First-principles data

Within DFT (r2SCAN), L12 PdCu3 (Pm-3m) is found to have an enthalpy of formation of -0.10 eV/atom. zinc-blende InP (F-43m) was studied in r2SCANh, where its enthalpy of formation equals -0.41 eV/atom. Experimentally, InP (F-43m) has a formation enthalpy of -88.7 kJ/mol (298 K). orthorhombic VCoB3 (No. 63) was studied in DFT (r2SCAN), where its enthalpy of formation equals -0.31 eV/atom. Within hybrid DFT (HSE06), monoclinic Lu2Ti2O7 (No. 12) is found to have an enthalpy of formation of -3.47 eV/atom. Within DFT (r2SCAN), triclinic ordered Hf0.75Zr0.25O2 (No. 1) is found to have an enthalpy of formation of -3.77 eV/atom. tetragonal KPt2Be2 (No. 139) was studied in DFT (r2SCAN), where its enthalpy of formation equals -0.43 eV/atom. Within r2SCAN+rVV10, trigonal BiMnSbO6 (No. 149) is found to have an enthalpy of formation of -1.75 eV/atom. Within r2SCAN+U, tetragonal K4NaGaV4O14 (No. 81) is found to have an enthalpy of formation of -2.39 eV/atom.